Formula	Space group	System	Functional	r²SCAN+U bandgap Eg (U from r²SCAN linear response, no V) [eV]
Cd₂MnO₄	Pbam	element: Mn	r²SCAN+U (U by linear response)	0.75